First-principles data

ZnPdMn₂ (P4/mmm); LDA (VWN) (remark: not the ground state); magnetic moment 1.91 μB/atom
WSSe, sheet, -0.75% uniaxial strain along a shortest lattice vector; HSE06 (remark: doubtful: the step to a band edge, which was taken from another method's bands, may not hold here); electron affinity 3.05 eV
ScBN₂ (Cm), +0.8% biaxial strain in the (100) plane; PBEsol; energy relative to the unstrained cell 1.538 meV/atom; mean in-plane stress, positive in tension 3.309 GPa
Ni8GeSi3 (Imm2), at 4 GPa; PBEsol; lattice constant a 3.875 Å; lattice constant b 9.810 Å; lattice constant c 6.719 Å; density 8.146 g/cm³; mean distance to the nearest neighbour 2.299 Å; shortest distance from Ni to its first shell of neighbours 2.209 Å